First-principles data

Task: estimate the PBEsol on HSE06 geometries result for the model's 18 Zn atoms bonded to four O in the amorphous In3GaZn2O8 in a stack of a-Al2O3 on a-In3GaZn2O8 (remark: atoms' shifts narrowly missed their lab check; one small model of the interface).
Answer: mean Zn 2p chemical shift (initial state) from the average binding energy in the bulk-like region of the amorphous In3GaZn2O8 0.03 eV, minimum initial-state ΔBE(Zn 2p) vs. mean line in the a-In3GaZn2O8 interior -0.39 eV and Zn 2p ΔBE_max (initial state, vs. a-In3GaZn2O8 interior mean) 0.36 eV

Task: estimate the PBEsol on HSE06 geometries result for the model's 4 Zn atoms bonded to five O in the amorphous InGa3Zn2O8 in a stack of amorphous HfO2 on amorphous InGa3Zn2O8 (remark: atoms' shifts narrowly missed their lab check; one small model of the interface).
Answer: mean Zn 2p chemical shift (initial state) from the average binding energy in the bulk-like region of the amorphous InGa3Zn2O8 -0.17 eV, minimum initial-state ΔBE(Zn 2p) vs. mean line in the a-InGa3Zn2O8 interior -0.36 eV and Zn 2p ΔBE_max (initial state, vs. a-InGa3Zn2O8 interior mean) 0.14 eV